Calculated properties

PBEsol run on Sc2HfInC (P4/mmm), +0.5% uniaxial strain parallel to [110] finished: DOS within ~0.2 eV of EF = 0.408 states/eV per atom, strain energy = 0.297 meV per atom, uniaxial stress (tension positive) = 1.039 GPa
PET-OMAD-S (machine-learned potential) run on InAlS3 (R32) (remark: without LO-TO splitting) finished: highest phonon wavenumber at q = 0 (without LO–TO splitting) = 368 1/cm
r2SCAN run on chalcopyrite CuBSe2 (I-42d), +1.5% uniaxial strain parallel to [110] finished: unit cell dimension a = 5.327 Å, unit-cell edge length c = 9.592 Å, density ρ = 5.668 g/cc, average nearest-neighbor distance ⟨dNN⟩ = 2.162 Å, min. Cu–1NN distance = 2.383 Å, d_max from Cu to its first coordination shell = 2.399 Å
PBEsol run on Zr2In2N (R-3m) finished: bulk modulus B = 113 GPa
r2SCAN run on Cu2GaAlS4 (I-42m) finished: formation energy per atom = -0.8 eV/atom
HSE06 run on In2Ga2AlAs5 (I-4m2) finished: unit cell dimension a = 4.130 Å, unit-cell edge length c = 29.36 Å, density ρ = 5.111 g/cc, average nearest-neighbor distance ⟨dNN⟩ = 2.507 Å, min. Ga–1NN distance = 2.481 Å, d_max from Ga to its first coordination shell = 2.488 Å
r2SCAN run on dizirconium silicide (I4/mcm), +1.6% equibiaxial strain in (001) (remark: without LO-TO splitting) finished: highest phonon wavenumber at q = 0 (without LO–TO splitting) = 323 1/cm
MS2 run on AlRuPdIn (F-43m) (remark: doubtful: it includes the strain energy of another functional's geometry) finished: formation energy per atom = -0.5 eV/atom
LDA run on TiNb2N3 (P63/mmc) (remark: doubtful: it includes the strain energy of another functional's geometry) finished: formation energy per atom = -1.9 eV/atom
r2SCAN run on RbLiGeF6 (P312) finished: wavenumber of the lowest-lying optical phonon at the Brillouin zone centre (negative if imaginary) = 66.21 1/cm, average electronic part of the relative permittivity = 1.866, zero-frequency electronic refractive index (directional average) = 1.366, birefringence Δn (ne − no) = -0.003
PBEsol run on ScPdSn (F-43m) finished: DOS within ~0.2 eV of EF = 0.936 states/eV per atom, mean magnitude of the group velocity on the Fermi surface = 3.377 10⁵ m/s, GH = 34.90 GPa, Young's modulus (Voigt–Reuss–Hill average) = 94.25 GPa, elastic constant C11 = 155.8 GPa, elastic constant C12 = 79.62 GPa
r²SCAN+D3(BJ)-ATM run on Ta3CN2 (P-62m) finished: mean atomic volume = 11 Å3/atom
r2SCAN run on Ta3W3Li4 (Amm2) (remark: doubtful: the cell and its end members may not have kept one structure) finished: formation energy referenced to the I4/mmm phases of Ta3Li2 and W3Li2 = 40.44 meV per atom
rev-vdW-DF2+SOC run on La2Mn2O3S2 (I4/mmm), in the La2Fe2O3S2 lattice finished: DOS within ~0.2 eV of EF = 0.452 states/eV per atom, highest spin magnetic moment among all atomic sites = 3.788 Bohr magnetons, largest absolute orbital contribution to an atom's magnetic moment = 0.017 Bohr magnetons
r2SCAN run on MgCd3S2Se2 (R3m), at 1.5 GPa finished: mean atomic volume = 26 Å3/atom
r2SCAN run on Hf2AlGe2 (C2/m) finished: unit cell dimension a = 7.060 Å, lattice constant b = 7.788 Å, unit-cell edge length c = 3.826 Å, density ρ = 9.953 g/cc, average nearest-neighbor distance ⟨dNN⟩ = 2.654 Å, average bond length from Ge to its 9 closest atoms = 2.732 Å
BEEF-vdW run on Y4AsP2Se (P2/m), -1.5% equibiaxial strain in (001) finished: mean atomic volume = 23 Å3/atom
PET-OMAD-S (machine-learned potential) run on MgLu2O4 (Imma) finished: bulk modulus B = 94 GPa
PBEsol run on Cs2RbBr3F6 (C2/m) finished: formation energy per atom = -1.8 eV/atom
PET-OMat-S (machine-learned potential) run on LuRhF6 (R-3) (remark: without LO-TO splitting) finished: highest phonon wavenumber at q = 0 (without LO–TO splitting) = 610 1/cm
PBEsol+U+D3(BJ)-ATM run on LuScCu2O2S2 (P4mm) finished: elastic Debye temperature θD = 329.8 K
PBEsol run on Cu2Zn3 (P-3m1), on the lattice of Cu2Al3 finished: calculated electronic band gap = 0.0 eV
HSE06+D3(BJ) run on TiMo2Se6 (P3m1) finished: DOS within ~0.2 eV of EF = 0.099 states/eV per atom, GH = 42.74 GPa, Young's modulus (Voigt–Reuss–Hill average) = 104.3 GPa, elastic constant C11 = 190.4 GPa, elastic constant C12 = 54.62 GPa, elastic constant C13 = 18.13 GPa
HSE06 run on MoNiAl2 (Fm-3m), +2% biaxial strain in the (001) plane finished: wavenumber of the lowest-lying optical phonon at the Brillouin zone centre (negative if imaginary) = 179.5 1/cm